Simulation summary

When Ta2O5 in Cmmm (-1.2% biaxial strain in the (001) plane) is calculated with PBEsol, the longest Ta bond length in the first coordination shell is 2.169 Å and the relative change in the (001) interplanar spacing is 0.132 %.
We ran PBEsol on HfTaTi<sub>2</sub>Si<sub>4</sub> in Pmmm (at p = 6 GPa) and found that its longest Ta bond length in the first coordination shell is 2.827 Å and its volume change is -3.830 %.
We ran PBEsol on ordered Ta<sub>0.5</sub>Nb<sub>0.5</sub>P in Cm (-0.8% (010) biaxial strain) and found that its longest Ta bond length in the first coordination shell is 2.521 Å and its relative change in the (010) interplanar spacing is 0.704 %.
We ran PBEsol on Li2TaNbO6 in C2 (+0.5% biaxial strain in the (100) plane) and found that its longest Ta bond length in the first coordination shell is 2.035 Å and its relative change in the (100) interplanar spacing is -0.036 %.
We ran PBE on TaNb5P6 in Imm2 and found that its longest Ta bond length in the first coordination shell is 2.549 Å.
When ordered Ta<sub>0.25</sub>Nb<sub>0.75</sub>C in C2/m (at p = 4.5 GPa) is calculated with r2SCAN, the longest Ta bond length in the first coordination shell is 2.217 Å and the volume change is -1.361 %.
When Ta<sub>2</sub>PdS<sub>6</sub> in C2/m (under uniaxial strain of -1.5% in the [010] direction) is calculated with PBE+D3(BJ), the longest Ta bond length in the first coordination shell is 2.601 Å and the strain averaged over the two transverse directions is 0.287 %.
When TaPtAl<sub>2</sub> in Pmc2<sub>1</sub> (under uniaxial strain of -1% in the [001] direction) is calculated with PBEsol, the longest Ta bond length in the first coordination shell is 2.917 Å and the strain averaged over the two transverse directions is 0.349 %.
We ran PBE on TaNb2AsP2 in Cm (-1% uniaxial strain along [100]) and found that its longest Ta bond length in the first coordination shell is 2.628 Å and its strain averaged over the two transverse directions is 0.258 %.
We ran PBE on Ta<sub>6</sub>CAsN<sub>4</sub> in Pm (under uniaxial strain of +2% in the [100] direction) and found that its longest Ta bond length in the first coordination shell is 2.498 Å and its strain averaged over the two transverse directions is -0.607 %.
We ran PBEsol on TaNb<sub>2</sub>N<sub>3</sub> in Cm (under uniaxial strain of -0.75% in the [010] direction) and found that its longest Ta bond length in the first coordination shell is 2.218 Å and its strain averaged over the two transverse directions is 0.171 %.
We ran PBEsol on yttrium tantalate (YTaO<sub>4</sub>) in P2<sub>1</sub> (+2% (001) biaxial strain) and found that its longest Ta bond length in the first coordination shell is 2.196 Å and its relative change in the (001) interplanar spacing is -1.766 %.